First-principles data

| formula | symmetry | method | result |
|---|---|---|---|
| AlCoNi | F4̄3m | GGA-PBE | lattice parameter along the a axis 5.492 Å; crystal density 5.799 g/cm^3; average distance from each atom to its closest neighbor 2.378 Å; minimum distance from Ni to its nearest neighbors 2.378 Å; distance from nickel to the furthest atom in its first coordination sphere 2.378 Å |
| RhLi | P6̄m2 | GGA-PBE | atomic volume 13.4 A^3/atom |
| PtCs₂Ge₂ | P3̄m1 | GGA-PBEsol | minimum optical phonon frequency ω_min at the Γ point (imaginary modes negative) 12.50 cm⁻¹ |
| ordered PbHf₀.₅Ti₀.₅O₃ | Pmm2 | GGA-PBEsol | theoretical minimum direct band gap 2.294 eV |
| CoTi | P6̄m2 | PET-MAD-S 1.6 (machine-learned potential) | atomic volume 13.1 A^3/atom |
| Mg3ZnSe4 | P4/mmm | DFT-LDA | minimum optical phonon frequency ω_min at the Γ point (imaginary modes negative) -31.77 cm⁻¹ |
| AlCaAgAs₂ | Pmmm | GGA-PBE | atomic volume 27.7 A^3/atom |
| PtAgMo₆ | Pm3̄ | revPBE | density of states within about 0.2 eV of the Fermi energy 0.864 states/eV per atom |